Computed values

MACE-MPA-0 (machine-learned potential) predicts that BaScAuTe3 (space group Cmcm) has a compression modulus of 36 GPa.
PET-OMAD-S (machine-learned potential) gives Mo6PtCu (space group Pm-3) a compression modulus of 250 GPa.